First-principles data

Pb3HgTe4 (space group C2/m); HSE06 hybrid DFT; calculated E$_{g}$^dir: 0.809 eV